DFT results

Q: What does DFT-PBEsol give for ordered Mg₀.₇₅Zn₀.₂₅O in Cmmm, No. 65?
A: The transverse speed of sound in a polycrystal is 4.903 km/s and the elastic Debye temperature is 765.6 K.

Task: estimate the DFT-PBE result for ordered AlAs₀.₇₅Sb₀.₂₅ in Pmm2, No. 25.
Answer: transverse speed of sound in a polycrystal 3.162 km/s and elastic Debye temperature 356.4 K